Calculated properties

HSE06 predicts that CaSn2Te3 in P-3m1, No. 164 (remark: without LO-TO splitting) has a highest phonon wavenumber at q = 0 (without LO–TO splitting) of 186 cm⁻¹.